DFT results

AlPS2Se2 (C2); r2SCAN+D3(BJ) (remark: without LO-TO splitting); highest-frequency Γ mode without LO–TO splitting: 536 cm-1
Lu2CuAu (Fm-3m); PET-OMat-S (machine-learned potential) (remark: without LO-TO splitting); highest-frequency Γ mode without LO–TO splitting: 113 cm-1
lithium lanthanum gallium oxide (Li2LaGaO4) (I-42m); DFT (PBEsol) (remark: without LO-TO splitting); highest-frequency Γ mode without LO–TO splitting: 608 cm-1
Mn-Rh-Pt-Sn compound MnRhPtSn (F-43m); DFT (PBEsol) (remark: without LO-TO splitting); highest-frequency Γ mode without LO–TO splitting: 194 cm-1
Sc-Ni-Zn compound Sc3NiZn2 (P4/mmm); DFT (PBEsol) (remark: without LO-TO splitting); highest-frequency Γ mode without LO–TO splitting: 256 cm-1
double perovskite MgLa2GeO6; r2SCAN meta-GGA (remark: without LO-TO splitting); highest-frequency Γ mode without LO–TO splitting: 725 cm-1
Al5N2As3 (Imm2); r2SCAN meta-GGA (remark: without LO-TO splitting); highest-frequency Γ mode without LO–TO splitting: 693 cm-1
HgPbSn2S3Se (Pm); r2SCAN meta-GGA (remark: without LO-TO splitting); highest-frequency Γ mode without LO–TO splitting: 252 cm-1
indium gallium sulfide (InGaS2) (R3m); rVV10 (remark: without LO-TO splitting); highest-frequency Γ mode without LO–TO splitting: 317 cm-1
La2PdZnAs2O2 (P-4m2), +1.6% uniaxial strain along [100]; MACE-MPA-0 (machine-learned potential) (remark: without LO-TO splitting); highest-frequency Γ mode without LO–TO splitting: 392 cm-1
WNi8 (I4/mmm); DFT (PBEsol) (remark: without LO-TO splitting); highest-frequency Γ mode without LO–TO splitting: 299 cm-1
Mo-Ir-Al compound MoIr4Al5 (P4/mmm); DFT (PBEsol) (remark: without LO-TO splitting); highest-frequency Γ mode without LO–TO splitting: 446 cm-1
gallium aluminum phosphide (GaAlP2) (P-4m2), -2.4% biaxial strain in the (110) plane; DFT (PBEsol) (remark: without LO-TO splitting); highest-frequency Γ mode without LO–TO splitting: 459 cm-1
strontium platinum hydride (Sr2PtH4) (I4/mmm), +1% biaxial strain in the (001) plane; optB88-vdW (remark: without LO-TO splitting); highest-frequency Γ mode without LO–TO splitting: 1983 cm-1
mercury scandium gold silicide (HgScAu2Si2) (P-6m2), +3% biaxial strain in the (0001) plane; DFT (PBEsol) (remark: without LO-TO splitting); highest-frequency Γ mode without LO–TO splitting: 293 cm-1
chalcopyrite zinc tin phosphide (I-42d); CAM-B3LYP+SOC (remark: without LO-TO splitting); highest-frequency Γ mode without LO–TO splitting: 374 cm-1